Computed values

When As2LaPt2Sr (11-20) (space group P-3m1) (slab thickness = 8.6 Å) is calculated with hybrid DFT (HSE06), the density of states within about 0.2 eV of the Fermi energy is 0.627 states/eV per atom.

When NbNi3 (space group P63/mmc) is calculated with DFT-LDA (remark: doubtful: it includes the strain energy of another functional's geometry), the enthalpy of formation is -0.32 eV/atom. When NbNi3 (δ) is measured, the formation enthalpy is -130 kJ/mol.

When C2GaNb4P (11-20) (space group P-6m2) (slab thickness = 8.0 Å) is calculated with hybrid DFT (HSE06), the density of states within about 0.2 eV of the Fermi energy is 0.466 states/eV per atom.

We ran DFT (r2SCAN) on Ce substituting for Ti in rock-salt TiN (space group Fm-3m) (1 in 16) and found that its density of states within about 0.4 eV of the Fermi energy is 0.414 states/eV per atom.